Simulation summary

Within HSE06, a Si dangling bond (backed by three Si) with added H near the interface of Al2O3 on Si(001) (0.6 Å into the Si from interface 2, the lower (001) face of Si against Al2O3) (remark: one site in one model; a lower structure may be missing; this method missed its lab check) is found to have a binding energy (positive if bound) relative to interstitial H 7.9 Å into the Si (Fermi level at the VBM of Si) of 2.08 eV, a binding energy (positive if bound) relative to interstitial H 7.9 Å into the Si (Fermi level at mid-gap of Si) of 2.67 eV and a binding energy (positive if bound) relative to interstitial H 7.9 Å into the Si (Fermi level at the CBM of Si) of 2.17 eV.